* MgPd6As2 (C2/m): r2SCAN Im ε_inter at ħω = 3 eV 11, Im ε_inter at ħω = 5 eV 6.5
* Mg4SnS6 (Cc): r2SCAN+SOC SOC-induced valence-band spin splitting 4 meV, energy separation of the spin-split conduction bands 0.00 meV, conduction-band spin-splitting constant α 0.07 eV Å
* Sc4TiRu5 (P4/mmm): r2SCAN scandium 3d occupation number per atom 1.8, centroid of the occupied Sc 3d PDOS (EF = 0) -1.83 eV, titanium 3d occupation number per atom 2.7, centroid of the occupied Ti 3d PDOS (EF = 0) -2.09 eV, ruthenium 4d occupation number per atom 7.5, centroid of the occupied Ru 4d PDOS (EF = 0) -1.82 eV
* YIn2AlS6 (C2/c): r2SCAN+SOC SOC-induced valence-band spin splitting 0.00 meV, valence-band spin-splitting constant 0.00 eV Å, energy separation of the spin-split conduction bands 0.00 meV, conduction-band spin-splitting constant α 0.00 eV Å
* CsRb2YCl6 (P21/c): r2SCAN+SOC SOC-induced valence-band spin splitting 0.00 meV, valence-band spin-splitting constant 0.00 eV Å, energy separation of the spin-split conduction bands 0.00 meV, conduction-band spin-splitting constant α 0.00 eV Å
* Fe3PtN (Pm-3m): r2SCAN cell volume per atom 11 A^3/atom
* Pd3Au2Zn4 (C2/m): r2SCAN second-order elastic constant C11 202 GPa, second-order elastic constant C12 144 GPa, second-order elastic constant C13 104 GPa, second-order elastic constant C22 205 GPa, second-order elastic constant C23 120 GPa, second-order elastic constant C33 219 GPa
* K2Hg2Te2Se (C2/m): r2SCAN+rVV10 b-axis electron effective mass 0.16 m_0, effective electron mass along a* 0.22 m_0, electron mass parallel to the c-axis 2.4 m_0
* LiCe3(PO4)4 (P1): r2SCAN+U width of the fully spin-polarized energy window below the VBM 1.56 eV, onset of opposite-spin states above the bottom of the conduction band 0.21 eV
* IrO3 (iridium trioxide) (P6322): r2SCAN shear modulus 119 GPa, E 297 GPa, negative ratio of transverse to axial strain 0.25, theoretical density 9.54 g cm⁻³, incompressibility K 195 GPa, universal elastic anisotropy index 0.78
* Na4BaSi2Se6 (C2): r2SCAN+rVV10 band gap pressure coefficient -47.2 meV/GPa, calculated derivative of the band gap with respect to ln V 1.30 eV, calculated volume deformation potential of the minimum direct band gap 1.13 eV, incompressibility K 27.6 GPa
* BaMgCo2F8 (P-1): r2SCAN+U antiferromagnetic-to-paramagnetic transition temperature 5.8 K, T_ord (mean field) 16 K, Weiss temperature 6.2 K, width of the magnon spectrum 4.6 meV, maximum magnon velocity 0.58 km/s, minimum spin-wave velocity 0.19 km/s